With HSE06, we obtain for a (0 0 1) slab of cubic Hf$_4$AuS$_8$ (hafnium gold sulfide) (space group No. 216) (10.4-Å-thick slab) a DOS within ~0.2 eV of E$_F$ of 0.165 states/eV per atom. Calculations on orthorhombic intermetallic Pt$_4$NiCu$_{11}$ (space group No. 69) with PBEsol yield a DOS within ~0.4 eV of E$_F$ of 0.670 states/eV per atom. With r2SCAN, we obtain for Sn$_\text{In}$ (q = 0) (site 2 of 7) in trigonal intermetallic Ag$_3$In$_7$Sn$_2$ (space group No. 156) (36-atom cell, chemical potentials of the pure elements) (remark: doubtful: it includes the strain energy of another functional's geometry) an energy of formation of 0.27 eV. With r²SCAN+rVV10, we obtain for Mn$_\text{Ac}$ (q = 0) in monoclinic Ac$_2$ZnMnO$_6$ (actinium zinc manganese oxide) (space group No. 12) (30-atom cell, chemical potentials of the pure elements) (remark: doubtful: it includes the strain energy of another functional's geometry) an energy of formation of 6.60 eV. Calculations on Sb$_\text{Ge}$ in rhombohedral ordered Ge$_{0.125}$Si$_{0.875}$ (space group No. 166) (+0.8% biaxial strain in the (0001) plane (cubic {111}), 1 in 4 substituted) with HSE06 (remark: doubtful: it includes the strain energy of another functional's geometry) yield a substitution energy of -0.02 eV. Calculations on the (10-10) hexagonal intermetallic Sc$_3$Ru$_2$IrAl$_3$ surface (space group No. 189) (11.7-Å-thick slab) with LDA yield a DOS within ~0.2 eV of E$_F$ of 0.464 states/eV per atom. Calculations on a neutral P-on-Ga antisite (site 5 of 5) in Ga5AlN2P4 (space group Cm) (36-atom cell, from the pure elements) with PET-MAD-S 1.6 (machine-learned potential) yield an energy of formation of 1.88 eV. Calculations on a (11-20) slab of trigonal NaRhS$_2$ (sodium rhodium sulfide) (space group No. 164) (10.8-Å-thick slab) with PBEsol yield a conduction band minimum below the vacuum level of 4.30 eV. With HSE12s, we obtain for Bi substituting for Sn (next to 1 Ge, 2 Si and 1 Sn) in Sn2GeSi2 (space group P-1) (1 in 12) a DOS within ~0.4 eV of E$_F$ of 0.155 states/eV per atom. Calculations on Ag$_\text{Zn}$ (q = 0) (site 2 of 3) in tetragonal intermetallic Ba$_2$MgAg$_3$Zn$_4$ (space group No. 115) (simulation box of 30 atoms) with HSE06 yield a DOS within ~0.4 eV of E$_F$ of 0.467 states/eV per atom. With PBEsol, we obtain for trigonal TlCdInBr$_6$ (thallium cadmium indium bromide) (space group No. 149) a Debye temperature from elastic constants of 117.0 K. With HISS, we obtain for the (1 0 0) monoclinic Hf$_5$C$_4$N surface (space group No. 12) (4.7-Å-thick slab) a theoretical VBM–CBM gap of 0.00 eV. With optB86b-vdW+U, we obtain for V$_\text{B}$ (q = 0) (next to 1 As and 3 P) in orthorhombic B$_4$P$_3$As (space group No. 38) (simulation box of 32 atoms) (remark: doubtful) a total spin moment per cell of 0.036 μB and a highest spin moment of any atom of 0.005 μB. Calculations on a sheet of InSiTe3 (space group P-31m) (3 layers) with HSE06+D3 yield a theoretical VBM–CBM gap of 1.18 eV. Calculations on a 2D form of triclinic Ti$_2$PdS$_6$ (titanium palladium sulfide) (space group No. 2) (number of layers: 3) with r²SCAN+D3(BJ) yield a theoretical direct gap E$_g$,dir of 0.615 eV. With HSE06, we obtain for a neutral Cu vacancy in Ti3Cu2O (space group P4132) (24-atom cell, from the pure elements) (remark: doubtful: it includes the strain energy of another functional's geometry) an energy of formation of 1.90 eV.